Computed values

r²SCAN+rVV10 gives Fm-3m gold(100) on top of P4/nmm BaZrN2(001) a shortest interfacial contact distance of 3.59 Å and an interfacial dipole shift of 2.86 eV. r²SCAN+rVV10 gives Pnma barium carbonate (001) on top of I-42d copper aluminum diselenide (101) a W_sep of 0.617 J/m2, a shortest interfacial contact distance of 1.79 Å and an interfacial dipole shift of -1.99 eV. r²SCAN+rVV10 with HSE06 band edges gives P-31m barium antimonate (10-12) covered by P4/nmm bismuth oxybromide (001) a valence band lineup (BiOBr measured from BaSb2O6) of 0.462 eV and a conduction band lineup (BiOBr measured from BaSb2O6) of -1.61 eV. r²SCAN+rVV10 gives Pa-3 SrN2O6(100) on top of I-4 CZTS(001) a W_sep of 0.312 J/m2, a shortest interfacial contact distance of 2.08 Å and an interfacial dipole shift of -0.282 eV. r²SCAN+rVV10 with HSE06 band edges predicts that cobalt(0001) bonded to calcium tungstate (001) (scheelite structure) has a Schottky barrier Φn of 1.38 eV. r²SCAN+rVV10 predicts that P42/mnm tin dioxide (110) on top of P-4m2 AlInP2(100) [zincblende (110)], lattice match 3 has a W_sep of 1.83 J/m2, a shortest interfacial contact distance of 1.67 Å and an interfacial dipole shift of 0.810 eV. r²SCAN+rVV10 predicts that Fm-3m Co2FeAl(111) on top of P-3m1 CaO2H2(0001) (remark: this method failed a lab check: work of separation) has a W_sep of 0.986 J/m2. r²SCAN+rVV10 predicts that P63/m Nb3S4(10-10) on top of I4/mmm OsAl2(001) (remark: this method failed a lab check: work of separation) has a W_sep of 2.02 J/m2. r²SCAN+rVV10 predicts that P6/mmm LaGa2(10-12) on top of Pm-3m strontium zirconate (100), lattice match 2 (remark: this method failed a lab check: work of separation) has a W_sep of 1.94 J/m2. r²SCAN+rVV10 gives Cmc21 dicesium trisulfide (110) on top of Fd-3m silicon(111) a shortest interfacial contact distance of 2.22 Å. r²SCAN+rVV10 with HSE06 band edges predicts that P63mc CdSe(11-20) on Pna21 LiB3O5(100) has a valence band lineup (CdSe measured from LiB3O5) of 3.57 eV and a conduction band lineup (CdSe measured from LiB3O5) of -3.39 eV. HSE06 predicts that Ca4As2O [I-42d] has a theoretical bandgap of 1.53 eV.